Computed values

## α-cristobalite SiO2(101) with 4.9 single silanols per nm², band of the O-H stretch of hydrogen-bonded OH bonded to Si (the higher in wavenumber of 2 such; one mode per cell) at the reacting site after the step Hf-O-H* + InMe3 → Hf-O-InMe2* + CH4 (earlier: HfCl4 binds at O-H and loses Cl as HCl, then H2O replaces the grafted group's Cl with OH, releasing HCl (three times)), 1.6 nm² cell
r²SCAN+rVV10 results
remark: the product may have lower forms
d_avg of the bonds involved in the stretching mode: 0.981 angstrom
Cartesian harmonic force constant k coupling the two atoms along their bond: 40.9 eV/Å²
H···O hydrogen-bond length: 1.86 angstrom